r²SCAN+rVV10 run on TiW(100) [bcc (100)] on a boron arsenate (100) substrate (remark: this method failed a lab check: work of separation) finished: interfacial work of separation = 4.09 J m-2